When a nearest-neighbor V<sub>As</sub>–Zn<sub>Ga</sub> pair in zinc-blende gallium arsenide (F-43m) (charge -1, spin 1/2, about Cs symmetry, nucleus: As with 4 Ga at 2.45 to 2.49 Å, 2.49 Å from the atom with the most spin) is calculated with DFT-HSE06 (remark: this charge is never the stable one), the eQV_zz/h at the ⁷⁵As nucleus is 22.7 MHz, the η is 0.52, the ∫(ρ↑ − ρ↓) dV over the atom's Voronoi cell is 0.055 electrons, the local s-channel spin population (PAW-sphere projection) is 0.006 electrons, the p-orbital spin population in the atom's PAW sphere is 0.021 electrons and the d-orbital spin population in the atom's PAW sphere is 0.002 electrons.